First-principles data

We ran harmonic transition-state theory on optB88-vdW//rev-vdW-DF2 on the formation of Al(CH3)2* and Cl* from Al(CH3)2Cl* on the Al/Rh-terminated RhAl(110) slab with CH2CHCH2 preadsorbed at a surface density of 3.0 nm⁻² (periodic surface cell of 1.01 square nanometres) (remark: the same calculation in rev-vdW-DF2 missed its lab check on clean surfaces' barriers; may be too fast, as any rise to the separated fragments isn't counted) and found that its log10 of the forward rate constant in s⁻¹ at 200 °C is 5.6, its log10 of the forward rate constant in s⁻¹ at 300 °C is 6.9, its log10 of the forward rate constant in s⁻¹ at 400 °C is 7.8 and its log10(reaction probability per collision from the gas) at 300 °C, site blocking by the layer ignored is 0.0.
When a Zn atom (bonded to 4 O; 3.62 Å from the defect) at an O vacancy holding one H (charge -1; as H on metal; the missing O was bonded to 2 Ga and 1 Zn; nearest metals Ga at 1.4 Å, Ga at 1.6 Å, Zn at 1.7 Å, Zn at 3.2 Å and Zn at 3.3 Å) in amorphous Ga-Zn-O with Ga:Zn = 1:5 is calculated with LAK on r²SCAN geometries (remark: such values missed their lab check; a learned potential made the glass; it may ionize in a larger cell; metals trap two of the electrons, and in HSE06 such forms are almost never as stable as charge +1), the zinc-67 quadrupolar coupling C_Q is 22.4 MHz.
We ran ωB97M-V/SMD//B3LYP-D4 on the aqueous cleavage of the Si-O bond of SiF3-OSi(OH)3 (a cluster model of SiO2) by OH⁻ (4 further explicit waters, etchant at 1 mol/L, associative path) (remark: this method missed its lab check) and found that its free energy of the pre-reaction complex with respect to the isolated reactants at 25 °C is -33.2 kJ/mol, its ΔG(INT1, adduct) at 25 °C relative to separated reactants is -32.9 kJ/mol, its Gibbs free energy of TS2 (2 H transfers) relative to the separated reactants at 25 °C is -30.2 kJ/mol, its relative free energy at 25 °C of the adduct formed as the second intermediate, with the sum of the isolated reactants set to zero is -90.8 kJ/mol, its free-energy change at 25 °C on going from the isolated reactants to the third transition state (formation of the Si-O bond) is -57.7 kJ/mol and its ΔG(separated reactants → adduct IM3) at 25 °C is -65.6 kJ/mol.
When Si on C's site next to interstitial H in 4H-SiC (P63mc) (on the hexagonal site of C, net spin 1 μB at charge 0 and 0 μB at charge -1, in a metastable form at charge -1) is calculated with DFT-r2SCAN (remark: one charge is never the lowest (negative U)), the mass-weighted structural difference ΔQ = (Σ m_i ΔR_i²)^½ between charge states 0 and -1 is 1.19 amu^½ Å and the maximum ionic displacement between the 0 and -1 charge states is 0.48 Å.
When an O atom (bonded to 2 Ga and 2 Zn; 3.63 Å from the defect) at an O vacancy holding two H (charge +2; as one H on metal and a hydroxyl; the missing O was bonded to 1 Ga and 3 Zn; nearest metals Ga at 1.7 Å, Zn at 2.1 Å, Zn at 2.3 Å, Zn at 2.9 Å and Ga at 3.4 Å) in amorphous Ga-Zn-O with Ga:Zn = 1:2 is calculated with HSE06 on r²SCAN geometries (remark: such values missed their lab check; a learned potential made the glass), the electric quadrupole coupling constant C_Q of the O-17 nucleus is -2.52 MHz.
When CH3 adsorbed on Ir(211) precovered with 1.6 acac per nm² (1.82 nm² cell, acac: acetylacetonate) is calculated with rev-vdW-DF2 (remark: the layer has a lower arrangement that the search missed; the search may have missed a lower arrangement of the layer), the closest C(ads)–Ir(surf) contact is 2.08 Å and the intramolecular C–H bond length of the adsorbed species is 1.10 Å.
We ran HSE06 ΔSCF on r²SCAN geometries on the nearest metal to an H on metal at interstitial H (charge -1) in a-InGaZnO (In:Ga:Zn = 1:1:2) (remark: not checked against measurements; a learned potential made the glass; without the cell's charged background, about 0.2 eV higher per unit of positive charge; some sites include a lasting rearrangement of the glass; most sites probably have a lower form) and found that its Ga 2p binding energy minus its mean value in the defect-free film (averaged over 9 Ga sites) is -0.13 eV, its lowest Ga 2p binding energy shift among 9 Ga sites with respect to the Ga average in the defect-free film is -0.37 eV, its E_b(Ga 2p, highest of 9 Ga sites) − E_b(Ga 2p, defect-free film mean) is 0.20 eV, its mean Ga 2p binding-energy shift of the 4 sites coordinated by 3 O and 1 H, referenced to the mean for Ga in the defect-free film is -0.15 eV, its mean Ga 2p binding-energy shift of the 4 sites coordinated by 4 O and 1 H, referenced to the mean for Ga in the defect-free film is -0.12 eV and its Zn 2p binding energy minus its mean value in the defect-free film (averaged over 22 Zn sites) is -0.06 eV.
When a surface Co atom (bonded to 9 Co, and to S of the adsorbate; 0.1 Å above the adsorbate-free surface's top heavy atom; one of 2 alike) beside intact adsorbed PhSH on bare Co(0001) (coverage 1.19 per nm²) is calculated with r²SCAN+rVV10 (remark: at best metastable, as a reacted form is lower), the shortest Co-Co bond distance is 2.40 Å, the longest Co–Co bond length is 2.54 Å and the r(Co_surf–S_ads) is 2.23 Å.
We ran RPBE//r²SCAN+rVV10 on the reaction Ga(NH3)* + 3 F* → GaF3(NH3)(g) at the added Ga atom (originally bonded to 6 F) on GaF3 (01-12) with one GaF3 unit added (in-plane supercell area: 2.01 nm2) (remark: not checked against measurements) and found that its etch product desorption energy is 1.23 eV.
When the etch step *TaBr + *Br → TaBr2(g) (the Ta is an adatom, and takes Br from the terrace) on Br-covered Ta(110) (0.8 Br atoms per nm² on the terrace) (in-plane supercell area: 1.23 nm2) is calculated with RPBE//r²SCAN+rVV10 (remark: not checked against measurements; its electronic state is in doubt), the E_rxn to the adsorbed product state is 0.28 eV.
When SiCl2F2* on CsCl-structured RuSi(110), Ru/Si-terminated, precovered with 12.3 F nm⁻² (periodic surface cell of 0.97 square nanometres) is calculated with optB88-vdW//rev-vdW-DF2 (remark: the same calculation in rev-vdW-DF2 missed its lab check on clean surfaces; the surface itself rearranges; the layer rearranges into a lower form than its reference; the layer has a lower arrangement that the search missed; may include a further rebuilding of the surface), the adsorption energy (negative values indicate binding) is -0.63 eV and the coverage-induced change in adsorption energy from the clean surface (positive if weaker) is -0.21 eV.
We ran r²SCAN ΔSCF on r²SCAN+rVV10 geometries on an Al atom (in C4H10Al; bonded to 2 C, and to 2 O of the surface) of the adsorbed product of the step O-H* + AlEt3 → O-AlEt2* + C2H6 on hydroxylated (0001) surface of hexagonal La2O3 with 10.0 OH groups per nm² (θ = 0.83 nm⁻²) (remark: not checked against measurements; one of several forms of this termination; the surface is metastable, as it has a lower form; the product may have lower forms; a little less sure, as it converged slowly) and found that its shift in Al 2p3/2 binding energy from that of Al bonded to 3 C in triethylaluminium vapour is -2.65 eV and its final-state (screening) part of the Al 2p3/2 shift (relative to Al bonded to 3 C in gaseous AlEt3) is -1.15 eV.